monoclinic HfO2 (P21/c, monoclinic), W_Hf–Zr_Hf complex, charge +1, spin 1/2, about C1 symmetry, nucleus: Zr with 7 O at 2.04 to 2.29 Å, part of the defect, 3.45 Å from the atom with the most spin / DD-PBE0 on HSE06 geometries / N↑ − N↓ in the atom's Voronoi cell 0.001 electrons
α-cristobalite SiO2(101) with a single-silanol density of 4.9 nm⁻², reaction O-H* + Ti(C5Me5)(OMe)3 → O-Ti(OMe)3* + C5Me5H (first ligand exchange), 1.63 nm² cell / rev-vdW-DF2//r2SCAN+rVV10 (remark: r2SCAN+rVV10 missed its lab check on barriers) / E(TS) − E(adsorbed reactants) 1.18 eV / energy of the transition state with respect to the infinitely separated reactants -0.02 eV / Ea,rev (from adsorbed products) 0.66 eV